Cu₂PtSc₂ (No. 139) | r2SCAN meta-GGA | lattice constant a 3.321 Å | lattice constant c 14.52 Å | density 8.549 g/cm³ | mean distance to the nearest neighbour 2.681 Å | shortest distance from Pt to its first shell of neighbours 2.822 Å | longest distance from Pt to its first shell of neighbours 3.321 Å
CoMn₃ (No. 139) | optB88-vdW | calculated band gap 0.00 eV
PtNa₂S₂ (No. 71) | DFT (PBEsol) | hole mass (harmonic mean over directions) 1.089 m_e
GeSi8C (R3m) | DFT (PBEsol) (remark: doubtful) | density of states within about 0.2 eV of the Fermi level 0.092 states/eV per atom
VSiC2 (P3m1), +1% uniaxial strain along [11-20], other dimensions held | HSE06 hybrid DFT | calculated band gap 0.00 eV
VK₂Br₆ (No. 225), AFM stacking of FM (001) layers | vdW-DF-cx | net moment 0.00 μB per atom
SnBaF₆ (No. 225), -1.6% biaxial strain parallel to (111) | r2SCAN meta-GGA | volume 23.5 Å³ per atom
Ir₂Ti (No. 65) | PBEsol+DMFT | largest lasting moment of a d shell in the paramagnet 0.014 μB | largest instantaneous moment of a d shell 1.564 μB | mass enhancement of the quasiparticles 1.033